Computed values

We ran DFT-HSE06 on the (010) surface of Ag6ZnGa5 (space group C2/m) (13.1 Å film) and found that its work function is 4.23 eV.

When a (110)-oriented InZnLaMg surface (space group F-43m) (7.7 Å slab) is calculated with DFT-PBEsol, the work function is 3.73 eV.

We ran r2SCAN+rVV10 on the (001) surface of Mn6Co5Ni (space group Immm) (12.0 Å film) and found that its work function is 4.47 eV.

We ran DFT-HSE06 on a (110)-oriented α-zirconium monosilicide surface (8.3 Å slab) and found that its work function is 3.91 eV.

When a (100)-oriented Ni4Pd3Co surface (space group I4/mmm) (3.7 Å slab) is calculated with DFT-HSE06 (remark: doubtful: the cells may be in different spin or electronic states, so their differences needn't come from the stated change), the work function is 4.67 eV.

We ran DFT-r2SCAN on a (001)-cut slab of InTi3 (~10 Å slab cut parallel to the {10-10} planes of the hexagonal parent structure) and found that its work function is 4.10 eV.

When a (101)-oriented Ti2Ba3O6 surface (space group I4/mmm) (3.9 Å slab) is calculated with HSEsol, the work function is 2.41 eV.

We ran DFT-PBEsol on a (11-20)-oriented Al2PtCa surface (space group R3m) (8.6 Å slab) and found that its work function is 3.88 eV.

We ran DFT (LDA) on a (10-10)-oriented InRh2Ba surface (space group R-3m) (6.7 Å slab) and found that its work function is 3.13 eV.

We ran DFT-PBEsol on the (311) surface of NiGe2 (space group Fm-3m) (8.5 Å film) and found that its work function is 4.77 eV.

When a (110)-oriented Ga4NiTi5 surface (space group P4/mmm) (5.9 Å slab) is calculated with DFT-r2SCAN, the work function is 4.14 eV.

We ran HSE12 on the (010) surface of Cr4Ni (space group Fmmm) (7.7 Å film) and found that its work function is 4.76 eV.

When a (001)-cut slab of InAg2 (~12 Å slab cut parallel to {0001} of the hexagonal parent structure, with Au occupying the outermost In sites) is calculated with DFT-r2SCAN, the work function is 4.66 eV.

We ran DFT-r2SCAN on a (110)-oriented Zn5AgSc4 surface (space group P4/mmm) (4.6 Å slab) and found that its work function is 3.84 eV.

We ran r2SCAN+SOC on the (10-10) surface of Sr2Pt3Zn6 (space group P-62m) (6.7 Å film) and found that its work function is 3.17 eV.

When a (010)-oriented CuTi4Si4 surface (space group C2/m) (3.6 Å slab) is calculated with DFT-PBEsol, the work function is 4.10 eV.

We ran DFT-PBEsol on selenium-site chlorine in a sheet of PtSSe (1 in every 12 substituted) (remark: doubtful) and found that its work function is 4.98 eV.

We ran r2SCAN+rVV10 on the (100) surface of AuSn (space group Pnma) (8.7 Å film) and found that its work function is 4.45 eV.

When a (100)-oriented Ga5HfMg2 surface (space group I4/mmm) (4.0 Å slab) is calculated with DFT-HSE06, the work function is 3.96 eV.

When a (100)-oriented PtTa surface (space group Pmma) (11.5 Å slab) is calculated with r2SCAN+rVV10, the work function is 5.02 eV.

We ran MVS on a (110)-oriented Ag4Sc surface (space group I4/m) (4.6 Å slab) and found that its work function is 3.95 eV.

When a (101)-oriented ThCr2Si2-type Ru2BaAs2 surface (11.8 Å slab) is calculated with DFT-PBEsol, the work function is 4.29 eV.

When a (010) film of TiCoAl4 (about 10 Å thick (on the ordered crystal's own axes), with Pt for the outermost Al) is calculated with MVS, the work function is 4.41 eV.

When the (100) surface of TaRuRhGa (space group I-4m2) (8.2 Å film) is calculated with DFT-r2SCAN, the work function is 4.59 eV.